Calculated properties

Formula, Space group, Method, Result
intermetallic La₃Co₄Ga₄, I4̄3m, r2SCAN, bulk modulus 79 GPa
VRh5Zn4, P4/mmm, r2SCAN, mean atoms-in-molecules (AIM) basin volume for V 9.2 Å3; mean atoms-in-molecules (AIM) basin volume for Rh 16.4 Å3; mean atoms-in-molecules (AIM) basin volume for Zn 10.5 Å3
TlAuH₂F₈, P1̄, r2SCAN+rVV10, average volume per atom 11.2 A^3/atom
intermetallic LiPd₅Tl₂, I4/mmm, r2SCAN, real permittivity ε′ at 633 nm -11; imaginary part of the relative permittivity at 633 nm 19
VSnSb, Fmmm, r2SCAN, average net Bader charge per V atom 0.73 e; average net Bader charge per Sn atom -0.23 e; average net Bader charge per Sb atom -0.49 e
NbAuGaAl, Pmmm, r2SCAN, interband ε2 at 3 eV 15; interband ε2 at 5 eV 16
calcium tantalum germanide (CaTaGe), P4/nmm, r2SCAN, enthalpy of formation -0.48 eV per atom
LaNpO2I2, P4mm, r2SCAN+rVV10 shifted to the HSE06 gap, ordinary index no at 589 nm (E ⊥ c) 2.21; RI at 589 nm (along c) 2.09
lanthanum technetium oxide (La₂TcO₆), P2₁/c, r2SCAN, μ_0M_s 0.088 T
CoPt3, P4/mmm, r2SCAN, elastic shear modulus 96.8 GPa; modulus of elasticity 257 GPa; Poisson's ratio ν 0.33; theoretical density 18.7 g/cm3; B 252 GPa; universal anisotropy 0.66
BaFeAtO₆, P312, r2SCAN+U, average volume per atom 16.0 A^3/atom
cesium silver lutetium bromide (Cs₂AgLuBr₆), Fm3̄m, r2SCAN+rVV10, Cs 5p orbital occupancy per atom 6.0; occupied Cs 5p band center relative to the valence band maximum -7.09 eV; Ag 4d orbital occupancy per atom 9.9; occupied Ag 4d band center relative to the valence band maximum -1.93 eV; Lu 5d orbital occupancy per atom 1.9; Lu 4f orbital occupancy per atom 14